AsSeS (P2$_1$, #4), conduction electrons; r2SCAN+SOC (remark: The undoped crystal's own electrons and holes change the coefficient by 10 μV/K or more up to 10¹⁸ per cm³ at 900 K, and the second set's often at heavier doping and lower temperature too. Those values hang on the gap, and on giving electrons and holes the same relaxation time. r2SCAN usually makes a gap too narrow. HSE06 gives these bands a gap of 1.90 eV); thermopower S with 1e+18 carriers/cm³ at 900 K: -711 uV/K; thermopower S with 1e+19 carriers/cm³ at 900 K: -524 uV/K; thermopower S with 1e+20 carriers/cm³ at 900 K: -327 uV/K; thermopower S with 1e+21 carriers/cm³ at 900 K: -142 uV/K
SrAuScSe$_3$ (P2$_1$/m, #11); HSE06+SOC; ratio of electrical conductivity to relaxation time along the highest-conductivity axis at 300 K without doping: 0.00016 ×10¹⁸ per Ω m s; ratio of electrical conductivity to relaxation time along the highest-conductivity axis at 600 K without doping: 0.059 ×10¹⁸ per Ω m s; ratio of electrical conductivity to relaxation time along the highest-conductivity axis at 900 K without doping: 0.52 ×10¹⁸ per Ω m s; undoped conductivity-to-relaxation-time ratio in the second most conductive principal direction at 300 K: 8.5e-05 ×10¹⁸ per Ω m s; undoped conductivity-to-relaxation-time ratio in the second most conductive principal direction at 600 K: 0.036 ×10¹⁸ per Ω m s; undoped conductivity-to-relaxation-time ratio in the second most conductive principal direction at 900 K: 0.34 ×10¹⁸ per Ω m s
Cs$_4$Ga$_2$Se$_5$ (P$\bar{1}$, #2); r2SCAN+rVV10; mean Cs on-site force constant: 28 N/m; mean Ga on-site force constant: 157 N/m; mean Se on-site force constant: 91 N/m
AuSn$_2$As$_3$ (Cc, #9), conduction electrons; HSE06+SOC; thermopower S with 1e+18 carriers/cm³ at 600 K: -36 uV/K; thermopower S with 1e+19 carriers/cm³ at 600 K: -46 uV/K; thermopower S with 1e+20 carriers/cm³ at 600 K: -96 uV/K; thermopower S with 1e+21 carriers/cm³ at 600 K: -47 uV/K
Mn$_3$AlB$_4$ (Pmmm, #47); DFT (r2SCAN); slope of ω(P) for the highest-energy phonon: 4.9 cm-1/GPa; γ$_i$ of the highest-frequency mode: 0.76; minimum mode Grüneisen parameter γ$_{min}$ (ω ≥ 50 cm-1): 0.58; bulk modulus B: 137 GPa
beta-Y2NCl3 (C2/m); DFT (r2SCAN); Y a-axis RMS displacement at 298 K: 0.108 angstrom; rms displacement of Y along the b axis at 298 K: 0.081 angstrom; √⟨u_c²⟩ of Y at 298 K: 0.100 angstrom; N a-axis RMS displacement at 298 K: 0.110 angstrom; rms displacement of N along the b axis at 298 K: 0.087 angstrom; √⟨u_c²⟩ of N at 298 K: 0.101 angstrom
InVF4 (C2/c); r2SCAN+U; phonon contribution to the Helmholtz free energy (T = 50 K): 45 meV atom⁻¹; phonon contribution to the Helmholtz free energy (T = 100 K): 41 meV atom⁻¹; phonon contribution to the Helmholtz free energy (T = 200 K): 25 meV atom⁻¹; phonon contribution to the Helmholtz free energy (T = 298 K): -1 meV atom⁻¹; phonon contribution to the Helmholtz free energy (T = 600 K): -120 meV atom⁻¹; phonon contribution to the Helmholtz free energy (T = 1000 K): -335 meV atom⁻¹
Ag$_2$MgSnSe$_4$ (I$\bar{4}$2m, #121), free holes; r2SCAN+SOC (remark: The undoped crystal's own electrons and holes change the coefficient by 10 μV/K or more up to 10¹⁸ per cm³ at 600 K and up to 10¹⁹ at 900 K, and the second set's often at heavier doping and lower temperature too. Those values, of which some even have their sign reversed, hang on the gap, and on giving electrons and holes the same relaxation time. r2SCAN usually makes a gap too narrow. HSE06 gives these bands a gap of 0.97 eV); thermopower S with 1e+18 carriers/cm³ at 900 K: -139 uV/K; thermopower S with 1e+19 carriers/cm³ at 900 K: 269 uV/K; thermopower S with 1e+20 carriers/cm³ at 900 K: 342 uV/K; thermopower S with 1e+21 carriers/cm³ at 900 K: 173 uV/K